Simulation summary

crystal & space group & case & theory & result \\
\hline
TiGeSi & Fdd2 & biaxial ε$_∥$ = +1.6%, (001) plane & DFT-PBEsol & unit-cell parameter a 4.961 Å; lattice parameter b 8.768 Å; unit-cell parameter c 8.326 Å; mass density 5.450 g cm⁻³; average nearest-neighbour interatomic distance 2.609 Å; minimum distance from Ge to its nearest neighbors 2.610 Å \\
InGaTeSe & Ima2 & uniaxially strained by -1% along [100] & DFT-r2SCAN & unit-cell parameter a 6.456 Å; lattice parameter b 8.423 Å; unit-cell parameter c 8.386 Å; mass density 5.697 g cm⁻³; average nearest-neighbour interatomic distance 2.683 Å; minimum distance from In to its nearest neighbors 3.228 Å \\
Mn-Ni-Ga compound Mn$_3$Ni$_9$Ga$_4$ & P4/mmm & - & DFT-PBE & unit-cell parameter a 5.384 Å; unit-cell parameter c 6.617 Å \\
MoSiC$_2$ & R3m & - & DFT-PBE & unit-cell parameter a 3.112 Å; unit-cell parameter c 16.77 Å; mass density 5.243 g cm⁻³; average nearest-neighbour interatomic distance 1.937 Å \\
Ag-Cu-Al compound AgCu$_2$Al & Imm2 & uniaxially strained by -2.4% along [001] & DFT-PBEsol & unit-cell parameter a 3.720 Å; lattice parameter b 3.820 Å; unit-cell parameter c 22.63 Å; mass density 8.115 g cm⁻³; average nearest-neighbour interatomic distance 2.603 Å; minimum distance from Ag to its nearest neighbors 2.653 Å \\
Ga2InN3 & R3 & -0.8% uniaxial strain along [0001] & DFT-r2SCAN & unit-cell parameter a 5.743 Å; unit-cell parameter c 16.02 Å; mass density 6.451 g cm⁻³; average nearest-neighbour interatomic distance 1.976 Å; minimum distance from Ga to its nearest neighbors 1.920 Å; longest Ga–neighbour distance in the first coordination sphere 2.021 Å \\
V2SnGe & Pmmm & at 4 GPa & DFT-PBEsol & unit-cell parameter a 3.410 Å; lattice parameter b 3.956 Å; unit-cell parameter c 4.536 Å; mass density 7.957 g cm⁻³; average nearest-neighbour interatomic distance 2.611 Å; minimum distance from V to its nearest neighbors 2.611 Å \\
ordered PbSe$_{0.75}$Te$_{0.25}$ & C2/m & biaxial ε$_∥$ = +1.5%, (100) plane & DFT-PBEsol & unit-cell parameter a 14.29 Å; lattice parameter b 4.441 Å; unit-cell parameter c 7.683 Å; mass density 8.259 g cm⁻³; average nearest-neighbour interatomic distance 3.086 Å; minimum distance from Se to its nearest neighbors 3.068 Å \\
τ-Nb$_2$Ni$_{21}$B$_6$ & - & - & DFT-PBE & unit-cell parameter a 10.52 Å \\
ordered Ta$_{0.5}$Nb$_{0.5}$Al$_3$ & P4/mmm & biaxial ε$_∥$ = +1%, (001) plane & DFT-PBEsol & unit-cell parameter a 3.864 Å; unit-cell parameter c 8.504 Å; mass density 5.698 g cm⁻³; average nearest-neighbour interatomic distance 2.733 Å; minimum distance from Al to its nearest neighbors 2.733 Å; longest Al–neighbour distance in the first coordination sphere 2.877 Å \\
La$_2$Cr$_2$SiO$_9$ & C2/m & - & PBE+U & unit-cell parameter a 17.07 Å; lattice parameter b 5.761 Å; unit-cell parameter c 7.548 Å; β (conventional cell) 111.4 degrees \\
ordered Zr$_{0.25}$Ti$_{0.75}$N & Cmmm & - & DFT-r2SCAN & unit-cell parameter a 6.133 Å; lattice parameter b 8.670 Å; unit-cell parameter c 3.071 Å; mass density 5.915 g cm⁻³; average nearest-neighbour interatomic distance 2.143 Å; minimum distance from Ti to its nearest neighbors 2.117 Å \\